First-principles data

At the r²SCAN+D3(BJ) level, the (11$\bar{2}$0) surface of Cd$_4$ZnSSe$_4$ (space group R3m, no. 160) (8.4 Å thick) shows an electron affinity χ of 4.12 eV.